BaSrMgTeO6 in F-43m was studied in DFT-HSE06, where its volume per atom equals 12.9 A^3/atom.